Compound; Symmetry; Functional; Result
Mn₅GeSi₂; Cmcm; r2SCAN; net magnetic moment μ 1.79 μB/atom
Li₄NiSn₄O₁₂; P2₁; HSE06; computed direct gap Eg^dir 2.42 eV